We ran RPBE on diffusion of Mg through the fcc Rh lattice (remark: the same calculation in r2SCAN missed its lab check) and found that its energy of the substitutional Mg above the most stable state of Mg there is 0.00 eV and its energy of the pair of substitutional Mg and a vacancy on Rh sites above the most stable state of Mg there is 1.64 eV.